Computed values

| Crystal | Symmetry | Theory | Formation energy per atom [eV/atom] | lab value |
|---|---|---|---|---|
| Th3Pd2Ge4 | C2/m | r2SCAN meta-GGA | -0.92 | - |
| Ruddlesden-Popper Ba2ZrO4 | I4/mmm | r2SCAN meta-GGA | -3.38 | - |
| HfZr3C2 | R-3m | r2SCAN meta-GGA | -0.75 | - |
| titanium monoselenide | Pnma | r2SCAN meta-GGA | -1.27 | TiSe (phase not stated): formation enthalpy = -222 kJ/mol (298.15 K, provisional value, uncertainty 42 kJ/mol, phase homogeneity range uncertain, calorimetry) |
| VCo2Ni | R-3m | r2SCAN meta-GGA | -0.11 | - |
| MgAl2SiN4 | Pmn2_1 | r2SCAN meta-GGA | -1.50 | - |
| MgMnTi2O6 | R3 | r2SCAN+U | -3.04 | - |
| Mg3Al2Se6 | R-3m | r2SCAN+rVV10 | -1.25 | - |
| Sr2Cu4Zn5 | Fmmm | r2SCAN meta-GGA | -0.15 | - |
| iridium | - | r2SCAN meta-GGA | 0.00 | - |
| ScZr2N3 | P-3m1 | r2SCAN meta-GGA | -2.04 | - |
| Li5YO4 | P2/m | r2SCAN meta-GGA | -2.42 | - |
| CuZnTe2 | I-42d | r2SCAN+rVV10 | -0.25 | - |
| V3B2 | P4/mbm | r2SCAN meta-GGA | -0.80 | formation enthalpy = -303.76 kJ/mol (298 K) |
| Zn2SeS | R3m | r2SCAN meta-GGA | -0.90 | - |
| Ba2O(SO4) | I4/mcm | r2SCAN meta-GGA | -2.34 | - |
| AlCrCl6 | C2 | r2SCAN meta-GGA | -1.66 | - |
| Tl4TeSe3 | C2/c | r2SCAN+rVV10 | -0.30 | - |
| TiVO4 | P-1 | r2SCAN+U | -2.86 | - |
| Ca2Ir2Si | C2/c | r2SCAN meta-GGA | -0.81 | - |
| Na2Sc2Sb2O | I4/mmm | r2SCAN meta-GGA | -1.54 | - |
| NdVGe3 | P6_3/mmc | r2SCAN meta-GGA | -0.57 | - |
| Rh4InAs3 | Pm | r2SCAN meta-GGA | -0.52 | - |
| BaHg8 | C2/m | r2SCAN meta-GGA | -0.20 | - |
| ZrPdSn | F-43m | r2SCAN+rVV10 | -0.87 | - |
| Tl4SI2 | Pbam | r2SCAN+rVV10 | -0.54 | - |
| Rh5AuGa4 | R-3m | r2SCAN meta-GGA | -0.58 | - |
| CoNi | P-6m2 | r2SCAN meta-GGA | 0.01 | - |
| InAsSe | Pnma | r2SCAN meta-GGA | -0.43 | - |
| YI3 | R-3 | r2SCAN+rVV10 | -1.62 | formation enthalpy = -147.7 kcal/mol (298 K) |
| double perovskite calcium orthotellurate | - | r2SCAN+rVV10 | -2.69 | - |
| Li8TaNb7O24 | R3 | r2SCAN meta-GGA | -2.81 | - |